DFT results

crystal	symmetry	theory	ΔE$_{f}$ [eV atom⁻¹]	measured
Mg$_{2}$(OH)$_{3}$Cl	Pnma, no. 62	r²SCAN	-1.97	(Mg(OH)2)3MgCl2 (phase not stated): formation enthalpy -1.9935 eV/atom (298 K)
Pb$_{4}$Te$_{2}$SeS	P2/m, no. 10	r2SCAN+rVV10	-0.56	-
Fe$_{6}$Rh$_{5}$Ir	Immm, no. 71	r²SCAN	-0.22	-
Ca3Pd2Au4	C2/m	r²SCAN	-0.68	-
AgCd$_{3}$Br$_{8}$	C2/m, no. 12	r2SCAN+rVV10	-0.85	-
dinickel germanide	P-1, no. 2	r²SCAN	-0.17	Ni2Ge (Pnma): formation enthalpy -110.1 kJ/mol, or -0.3804 eV/atom
PbGa$_{2}$S$_{4}$	Fddd, no. 70	r²SCAN	-0.82	-
TlCdSbCl$_{6}$	P312, no. 149	r2SCAN+rVV10	-1.20	-
Sc$_{8}$PdAg$_{2}$	C2/m, no. 12	r²SCAN	-0.25	-
CsRbAu2	Amm2	r²SCAN	-0.34	-
Ca2Pt3Ge4	Cmce	r²SCAN	-0.72	-
MoNi$_{3}$Pd$_{3}$	P6$_{3}$/m, no. 176	r²SCAN	0.00	-
Ba$_{2}$VO$_{4}$Cl	Pbcm, no. 57	r²SCAN	-3.12	-
orthorhombic holmium nickelate	-	r2SCAN+U	-2.55	-
TiNbRu	Cmcm, no. 63	r²SCAN	-0.53	-
Na$_{2}$Ni$_{5}$O$_{10}$	P-1, no. 2	r2SCAN+U	-1.08	-
Ti$_{2}$Ni$_{3}$Si$_{4}$	Cmce, no. 64	r²SCAN	-0.71	-
Sr$_{2}$Eu$_{2}$Sb$_{2}$O	I4/mmm, no. 139	r2SCAN+rVV10	-1.87	-
Fr(O$_{2}$)$_{4}$	Immm, no. 71	r²SCAN	-0.34	-
BaLaCuCmO$_{5}$	Cmmm, no. 65	r²SCAN	-2.83	-
C7H3AsF8N4S3	P-1	r2SCAN+rVV10	-0.68	-
Tb2Ge2O7	P41212	r²SCAN	-2.85	-
SrCuSb2	P4/nmm	r2SCAN+rVV10	-0.60	-
CaSc$_{5}$Pd$_{6}$	Cmmm, no. 65	r²SCAN	-0.86	-